Calculated properties

With r2SCAN+rVV10, we obtain for the reaction NH3(g) → NH2* + H* (dissociative adsorption) at two top atoms that face each other across a trough (bare Si and bare Si) on H-terminated Si(110) except at the reaction site (lateral cell area of 1.25 nm²) a d(N–Si) at the TS (bond formed) of 1.85 Å, a d(H–Si) at the TS (bond formed) of 1.87 Å, a transition-state interatomic distance of the N–H bond broken in the reaction of 1.34 Å and a lower limit of the transition-state imaginary frequency of 1203 cm⁻¹.